Calculated properties

According to PBEsol ΔSCF on r2SCAN geometries, a defect pair of B incorporated on the Al sublattice and Be incorporated on the Al sublattice in 2H-AlN (charge -1, atom: B with 4 N at 1.62 to 1.73 Å, part of the defect) (remark: such values missed their lab check, which had only other elements) has a core-level B 1s binding-energy shift (relative to B on Al's site at charge 0) of -0.63 eV.
According to r2SCAN ΔSCF, B on Si's site next to P on Si's site in HfSiO4 [I41/amd] (charge 0, atom: B with 4 O at 1.50 to 1.51 Å, part of the defect) (remark: such values missed their lab check, which had only other elements) has a core-level B 1s binding-energy shift (relative to B on Si's site at charge -1) of 0.29 eV, an initial-state part of the B 1s shift (relative to B on Si's site at charge -1) of 0.29 eV and a final-state (screening) part of the B 1s shift (relative to B on Si's site at charge -1) of 0.00 eV.